{"formula": "the first transition state in the aqueous cleavage of the Si-F bond of Si(OH)3-F by water (helped by HF)", "case": "3 further explicit waters, etchant at 1 mol/L, associative path; at this point: Si-O forms and 3 H transfers", "xc": "B3LYP-D4/C-PCM", "Si–F distance to the leaving group [Å]": 1.667, "absolute value of the imaginary frequency [cm-1]": 562, "incipient Si–O bond length [Å]": 1.962, "∠(incoming group···central atom–leaving group) [degrees]": 178}